First-principles data

transition-state theory on HSE06-D3(BJ)//r2SCAN+rVV10 gives the reaction AsH3(g) + Cl* → AsH2* + HCl(g) (exchange with a surface group; the molecule's H atom bonds to the surface group's Cl atom, and the rest of the molecule stays on the surface) at a surface Ga atom at the trench's edge on β2(2×4) GaAs (001) slab with an otherwise bare surface (H on an adjacent As, 2.55 nm² surface cell) (remark: not checked against measurements) a log10(rate/s⁻¹) per free site from the gas at 1 Torr, 400 °C of -4.8, a log10(rate/s⁻¹) per free site from the gas at 1 Torr, 550 °C of -3.3, a log10(rate/s⁻¹) per free site from the gas at 1 Torr, 700 °C of -2.2, a log10 of the surface reaction rate constant in s⁻¹, starting from the adsorbed state, at 400 °C of -0.9, a log10 of the surface reaction rate constant in s⁻¹, starting from the adsorbed state, at 550 °C of 1.7 and a log10 of the surface reaction rate constant in s⁻¹, starting from the adsorbed state, at 700 °C of 3.4.

r2SCAN ΔSCF on r2SCAN+rVV10 geometries gives a surface O atom (bonded to O and 3 La; 2.7 Å below the adsorbate-free surface's top heavy atom) beside reacted F2 (split into 2 × F (on La)) on hydroxylated hexagonal La$_{2}$O$_{3}$(0001) (10.0 OH/nm²) (areal coverage of 0.83 per square nanometer) (remark: its lab check passed, but had no case like this; one of several forms of this termination; the surface is metastable, as it has a lower form; the substrate's O line converged slowly; other products may be lower; a little less sure, as it converged slowly) a ΔBE(O 1s) vs. the substrate peak of 2.92 eV and a ΔBE_final(O 1s) vs. substrate peak of 0.45 eV.

r2SCAN-D4/SMD//B3LYP-D4 gives scission of the Ge–O linkage in Ge(GeH$_{3}$)$_{3}$–OGeH$_{3}$ (cluster representing the native oxide on Ge) by the HF$_{2}$⁻ anion in water (3 added explicit waters, c(etchant) = 1 mol/L, along the associative path) (remark: this method missed its lab check; no saddle was found, so a constrained structure stands in for it) a ΔG of TS1 for Ge-F bond formation at 25 °C with respect to the separate reactants of 59.8 kJ mol⁻¹.

DFT (PBEsol) predicts that the band of the Mo-Cl stretch of Cl bonded to Mo (mixed with the Hf-O stretch of O bonded to Hf and Mo; one mode per cell) at the reacting site before the step O-H* + O-MoO2Cl* → (O)2MoO2* + HCl (earlier: MoO2Cl2 binds at O-H and loses Cl as HCl) on hydroxylated m-HfO$_{2}$(-111) with 2.3 terminal and 2.3 bridging OH groups per nm² (slab model with a cell area of 1.3 nm²) (remark: other bonds also changed, which the equation doesn't show) has a mean bond length ⟨r⟩ of the stretching bonds of 2.262 Å.